Simulation summary

According to r2SCAN, the (100) surface of A15 V3Sb has a vacuum work function of 3.9 eV.
According to LDA, the (123) surface of Cu5Au6 (Immm) has a vacuum work function of 5.3 eV.
According to r2SCAN, the (001) surface of Ba2CuS3 (Pnma) has a vacuum work function of 3.3 eV.
According to r2SCAN, the (170) surface of PdIn3 (Cmcm) has a vacuum work function of 4.2 eV.
According to LDA, the (332) surface of Mo5Cr4 (I4/mmm) (no spin) has a vacuum work function of 4.4 eV.
At the r2SCAN level, the (101) surface of TbCoC (P42/mmc) shows a vacuum work function of 2.9 eV.
At the r2SCAN level, the (100) surface of NiSnP (Pbca) (no spin) shows a vacuum work function of 4.6 eV.
According to r2SCAN, the (100) surface of B1 ScSb has a vacuum work function of 4.3 eV.